* amorphous Si₃N₄ with 4.3 NH₂ and 4.3 NH per 100 Å² of surface, reaction [C2H2N3]* + Ru(EtCp)2 → EtCp* + [C2H2N3]Ru(EtCp) (Ru(EtCp)2 = bis(ethylcyclopentadienyl)ruthenium) at a full inhibitor layer of 1,2,4-triazole (bound by triazole + NH2* → C2H2N3* + NH3; 3.4 per nm²), less one molecule per cell,, lateral cell area: 1.16 nm²: HSE06-D3(BJ)//r2SCAN+rVV10 (remark: not checked against measurements; from a constrained structure, not a true saddle; its edge-sharing tetrahedra may be unusually reactive; one patch of a glass that a learned potential made; the slab has a lower form) transition-state energy relative to the separated reactants 4.80 eV, activation barrier from the adsorbed state 5.93 eV